Simulation summary

formation of [Si(C7H4O3)(OH)3]⁻ and H2O from [SiO(OH)3]⁻ and C7H6O3 in aqueous media, ligand, in any protonation state: salicylate by PBE0-D3(BJ)/SMD//B3LYP-D4 with 12 explicit outer waters (remark: not checked against measurements, and ωB97M-V/SMD's mean absolute error on binding constants is 1.8 log units) → log10 of the equilibrium constant at 25 °C -0.1